Computed values

Crystal  Space group  System  Method  Remark  Result
δ-VN  -  same cell size and shape as VC  GGA-PBEsol  -  density of states at the Fermi level 0.867 states/eV per atom; mean Fermi velocity 4.545 10⁵ m/s
Co2AgP2O8  P2_1/c, #14  -  PBE+U  -  volume 12 Å³ per atom
CdInAlO4  R3m, #160  (11-20) plane strained biaxially by +0.8%  revPBE+D3  -  mean electron mass 0.23 electron masses
Rb4CuPBr3  P-6m2, #187  -  HSE06 hybrid DFT  doubtful: the k-mesh, or the interpolation on it, may be too coarse  largest spin moment on one atom 0.000 μB
Sc3LaN  Pm-3m  -  MACE-MPA-0 (machine-learned potential)  -  energy of formation -0.5 eV per atom
Li3VNi3O8  R-3m, #166  -  r²SCAN+rVV10  -  volume 9 Å³ per atom
NiCoPd  I4mm, #107  -  GGA-PBE  -  volume 13 Å³ per atom
KAlHf2O6  Amm2, #38  -  DFT-LDA  -  energy of formation -3.2 eV per atom